With r2SCAN + transition-state theory with a kT/h prefactor, we obtain for oxygen vacancy near the a-Al₂O₃/a-InGa₃Zn₂O₈ interface (1.9 Å into the amorphous Al2O3 from interface 2, total charge +1, reaction: H in the O vacancy → the vacancy + H on a nearby anion) (remark: one path at one site in one model; not checked against measurements) a log10 of the ZPE-corrected forward rate constant in s⁻¹ at 125 °C of -20.2, a log10 of the ZPE-corrected forward rate constant in s⁻¹ at 400 °C of -6.5, a log10 k_−1 (k_−1 in s⁻¹, reverse step, ZPE-corrected) at 125 °C of 6.8 and a log10 k_−1 (k_−1 in s⁻¹, reverse step, ZPE-corrected) at 400 °C of 9.5. With r2SCAN+rVV10 + transition-state theory with a kT/h prefactor, we obtain for oxygen vacancy near the a-Al₂O₃/a-In₃GaZn₂O₈ interface (1.3 Å into the amorphous In3GaZn2O8 from interface 1, total charge 0, reaction: the O vacancy + H2 → 2 H on its cations) (remark: one path at one site in one model; not checked against measurements) a log10 of the ZPE-corrected forward rate constant in s⁻¹ at 125 °C of 5.6, a log10 of the ZPE-corrected forward rate constant in s⁻¹ at 400 °C of 8.8, a log10 k_−1 (k_−1 in s⁻¹, reverse step, ZPE-corrected) at 125 °C of -3.1 and a log10 k_−1 (k_−1 in s⁻¹, reverse step, ZPE-corrected) at 400 °C of 3.7. With HSE06 + transition-state theory with a kT/h prefactor, we obtain for a Si dangling bond (backed by three Si, a centre of the Pb family) near the interface of SiO₂/Si₀.₇₅Ge₀.₂₅(110) strained to Si (0.7 Å into the Si0.75Ge0.25 from interface 2, total charge +1, reaction: Si-H + H in a bond of the channel → bare Si + H2) (remark: one path at one site in one model; the H2 is bound to the site; an end point may not be fully relaxed; this method missed its lab check) a log10 of the ZPE-corrected forward rate constant in s⁻¹ at 125 °C of 2.8, a log10 of the ZPE-corrected forward rate constant in s⁻¹ at 400 °C of 7.2, a log10 k_−1 (k_−1 in s⁻¹, reverse step, ZPE-corrected) at 125 °C of 5.0 and a log10 k_−1 (k_−1 in s⁻¹, reverse step, ZPE-corrected) at 400 °C of 8.5. Calculations on a C_3≡Si• defect near the interface of SiO₂ on the polar faces of 4H-SiC (0.8 Å into the 4H-SiC from interface 1, the Si face, (0001), of 4H-SiC against SiO2, total charge 0, reaction: Si• + H2O → Si-OH + H) with r2SCAN+rVV10 + transition-state theory with a kT/h prefactor (remark: one path at one site in one model; the released atom ends up bonded, not free; not checked against measurements) yield a log10 of the ZPE-corrected forward rate constant in s⁻¹ at 125 °C of -1.5, a log10 of the ZPE-corrected forward rate constant in s⁻¹ at 400 °C of 4.6, a log10 k_−1 (k_−1 in s⁻¹, reverse step, ZPE-corrected) at 125 °C of -20.6 and a log10 k_−1 (k_−1 in s⁻¹, reverse step, ZPE-corrected) at 400 °C of -6.7. With LC-ωPBE + transition-state theory with a kT/h prefactor, we obtain for three-coordinated Si bonded to one Ge, one O and one Si near the interface of HfO₂/SiO₂ on Si₀.₇₅Ge₀.₂₅(001) biaxially strained to Si (0.6 Å into the Si0.75Ge0.25 from interface 1, the upper (001) face of Si0.75Ge0.25 against SiO2, total charge 0, reaction: Si• + H2S → Si-SH + H) (remark: one path at one site in one model; the released atom ends up bonded, not free; an end point may not be fully relaxed; more than one step, with one saddle converged; not checked against measurements) a log10 of the ZPE-corrected forward rate constant in s⁻¹ at 125 °C of 5.9 and a log10 of the ZPE-corrected forward rate constant in s⁻¹ at 400 °C of 9.0. Calculations on a dangling bond of O3≡Ge• type near the Ge(001)/GeO₂ interface (3.7 Å into the amorphous GeO2 from interface 2, total charge 0, reaction: Ge-H + HF → Ge-F + H2) with r2SCAN + transition-state theory with a kT/h prefactor (remark: one path at one site in one model; not checked against measurements) yield a log10 of the ZPE-corrected forward rate constant in s⁻¹ at 125 °C of -8.5, a log10 of the ZPE-corrected forward rate constant in s⁻¹ at 400 °C of 0.5, a log10 k_−1 (k_−1 in s⁻¹, reverse step, ZPE-corrected) at 125 °C of -9.6 and a log10 k_−1 (k_−1 in s⁻¹, reverse step, ZPE-corrected) at 400 °C of -0.2. Calculations on an As dangling bond (backed by two Ga and one Al) near the interface of Al2O3 on As-terminated GaAs(001) (1.0 Å into the GaAs from interface 2, the lower As-terminated (001) face of GaAs against Al2O3, total charge 0, reaction: among the atoms of As• + HF, a step that breaks As-H and Al-F and forms As-H and Al-F) with RPBE + transition-state theory with a kT/h prefactor (remark: one path at one site in one model; a more direct path may be much lower; an end point may not be fully relaxed; more than one step, with one saddle converged; not checked against measurements) yield a log10 of the ZPE-corrected forward rate constant in s⁻¹ at 125 °C of -11.1, a log10 of the ZPE-corrected forward rate constant in s⁻¹ at 400 °C of -1.1, a log10 k_−1 (k_−1 in s⁻¹, reverse step, ZPE-corrected) at 125 °C of 1.9 and a log10 k_−1 (k_−1 in s⁻¹, reverse step, ZPE-corrected) at 400 °C of 6.6. With r2SCAN + transition-state theory with a kT/h prefactor, we obtain for V_O near the a-SiO₂/a-InGaZnO₄ interface, model 2 (3.4 Å into the amorphous InGaZnO4 from interface 2, total charge +1, reaction: H in the O vacancy → the vacancy + H on a nearby anion) (remark: one path at one site in one model; an end point may not be fully relaxed; not checked against measurements) a log10 of the ZPE-corrected forward rate constant in s⁻¹ at 125 °C of -2.7, a log10 of the ZPE-corrected forward rate constant in s⁻¹ at 400 °C of 3.9, a log10 k_−1 (k_−1 in s⁻¹, reverse step, ZPE-corrected) at 125 °C of 1.2 and a log10 k_−1 (k_−1 in s⁻¹, reverse step, ZPE-corrected) at 400 °C of 6.2. Calculations on an N vacancy near the interface of Si3N4 on Si(001) (2.1 Å into the amorphous Si3N4 from interface 1, total charge +2, reaction: H in the N vacancy → the vacancy + H on a nearby anion) with HSE06 + transition-state theory with a kT/h prefactor (remark: one path at one site in one model; more than one step, with one saddle converged; not checked against measurements) yield a log10 of the ZPE-corrected forward rate constant in s⁻¹ at 125 °C of -8.4 and a log10 of the ZPE-corrected forward rate constant in s⁻¹ at 400 °C of 0.5. Calculations on an O vacancy near the interface of nitrided SiO2 on Si(001) (1.2 Å into the amorphous SiO2 from interface 1, total charge 0, reaction: Si-Si + H2 → Si-H + H-Si) with HISS + transition-state theory with a kT/h prefactor (remark: one path at one site in one model; not checked against measurements) yield a log10 of the ZPE-corrected forward rate constant in s⁻¹ at 125 °C of -18.9, a log10 of the ZPE-corrected forward rate constant in s⁻¹ at 400 °C of -5.7, a log10 k_−1 (k_−1 in s⁻¹, reverse step, ZPE-corrected) at 125 °C of -16.5 and a log10 k_−1 (k_−1 in s⁻¹, reverse step, ZPE-corrected) at 400 °C of -4.3. Calculations on silicon dangling bond with two Si neighbors and one O neighbor, near the interface of a Hf₀.₅Zr₀.₅O₂/SiO₂ bilayer on Si(001) (0.5 Å into the Si from interface 4, the lower (001) face of Si against SiO2, total charge 0, reaction: Si• + H2 → Si-H + H) with RPBE + transition-state theory with a kT/h prefactor (remark: one path at one site in one model; the released atom ends up bonded, not free; the same calculation in HSE06 missed its lab check) yield a log10 of the ZPE-corrected forward rate constant in s⁻¹ at 125 °C of 0.3, a log10 of the ZPE-corrected forward rate constant in s⁻¹ at 400 °C of 5.7, a log10 k_−1 (k_−1 in s⁻¹, reverse step, ZPE-corrected) at 125 °C of -0.5 and a log10 k_−1 (k_−1 in s⁻¹, reverse step, ZPE-corrected) at 400 °C of 5.2. With r2SCAN + transition-state theory with a kT/h prefactor, we obtain for host In-O bond close to the interface of an amorphous HfO₂ film on amorphous InGaZn₄O₇ (0.7 Å into the amorphous InGaZn4O7 from interface 2, total charge 0, reaction: In-O + H2 → In-H + H-O) (remark: one path at one site in one model; not checked against measurements) a log10 of the ZPE-corrected forward rate constant in s⁻¹ at 125 °C of -5.1, a log10 of the ZPE-corrected forward rate constant in s⁻¹ at 400 °C of 2.5, a log10 k_−1 (k_−1 in s⁻¹, reverse step, ZPE-corrected) at 125 °C of -2.0 and a log10 k_−1 (k_−1 in s⁻¹, reverse step, ZPE-corrected) at 400 °C of 4.3. With HSE06 + transition-state theory with a kT/h prefactor, we obtain for a near-interface N dangling bond with mixed back bonds (two Si, one Ga) for Si₃N₄ on polar-oriented GaN (1.4 Å into the amorphous Si3N4 from interface 1, the Ga face, (0001), of GaN against Si3N4, total charge +1, reaction: N-H + H on an anion → bare N + H2) (remark: one path at one site in one model; a lower spin state wasn't relaxed; not checked against measurements) a log10 of the ZPE-corrected forward rate constant in s⁻¹ at 125 °C of -49.0, a log10 of the ZPE-corrected forward rate constant in s⁻¹ at 400 °C of -23.4, a log10 k_−1 (k_−1 in s⁻¹, reverse step, ZPE-corrected) at 125 °C of 10.3 and a log10 k_−1 (k_−1 in s⁻¹, reverse step, ZPE-corrected) at 400 °C of 11.6. Calculations on a Si dangling bond (backed by three Si, a model of the Pb1 centre) near the interface of Si4O5N2 on Si(001) (1.0 Å into the Si from interface 2, total charge +1, reaction: Si-H + H on an anion → bare Si + H2) with HSE06 + transition-state theory with a kT/h prefactor (remark: one path at one site in one model; the H2 is bound to the site; this method missed its lab check) yield a log10 of the ZPE-corrected forward rate constant in s⁻¹ at 125 °C of 7.3 and a log10 of the ZPE-corrected forward rate constant in s⁻¹ at 400 °C of 9.8. With r2SCAN + transition-state theory with a kT/h prefactor, we obtain for a Si dangling bond (backed by two Si and one O) near the interface of Al2O3 on Si(001) (0.6 Å into the Si from interface 2, the lower (001) face of Si against Al2O3, total charge 0, reaction: Si• + H2O → Si-OH + H) (remark: one path at one site in one model; a route with other bond changes is lower; the released atom ends up bonded, not free; not checked against measurements) a log10 of the ZPE-corrected forward rate constant in s⁻¹ at 125 °C of -4.4 and a log10 of the ZPE-corrected forward rate constant in s⁻¹ at 400 °C of 2.9. Calculations on a Ga dangling bond with two As and one O back-bond near the Al₂O₃/cation-terminated In₀.₅Ga₀.₅As(001) interface (0.5 Å into the In0.5Ga0.5As from interface 1, the upper cation-terminated (001) face of In0.5Ga0.5As against Al2O3, total charge +1, reaction: Ga-H + H in a bond of the channel → bare Ga + H2) with r2SCAN + transition-state theory with a kT/h prefactor (remark: one path at one site in one model; the bonds that change differ from those named; the reactants have a lower arrangement; not checked against measurements) yield a log10 of the ZPE-corrected forward rate constant in s⁻¹ at 125 °C of 4.0 and a log10 of the ZPE-corrected forward rate constant in s⁻¹ at 400 °C of 7.9.